First-principles data

* NbCo4Al in F-43m, #216, Zn atom occupying an Al lattice site, site fraction 1/4: DFT (r2SCAN) substitution energy E_sub 0.71 eV
* PbSe2 in I4/mcm, #140, Ge atom occupying a Se lattice site, site fraction 1/16: DFT (r2SCAN) substitution energy E_sub 1.64 eV
* hexagonal GaTe, Sn atom occupying a Te lattice site, site fraction 1/16: r2SCAN+D3(BJ) substitution energy E_sub 2.07 eV
* Sr3PtSn3 in P-1, #2, Na atom occupying a Sr lattice site (15-fold site), site fraction 1/12: DFT-PBEsol substitution energy E_sub 1.36 eV